{"formula": "low-density amorphous InGaZnO4 (4.75 g/cm³)", "case": "O atom (bonded to 1 In, 1 Ga and 1 Zn; 3.62 Å from the defect) at an O vacancy holding one H (charge +1; as H on metal; the missing O was bonded to 3 In; nearest metals In at 2.2 Å, In at 2.2 Å, In at 3.0 Å, Zn at 3.2 Å and In at 3.7 Å)", "xc": "r²SCAN", "remark": "not checked against measurements; a learned potential made the glass; without the cell's charged background, about 0.2 eV higher per unit of positive charge; with the core hole its sign may differ", "initial-state chemical shift of the O 1s binding energy from its mean in the defect-free film [eV]": 0.41, "O 1s BE shift (initial state only, same atom, defective minus pristine) [eV]": 0.07}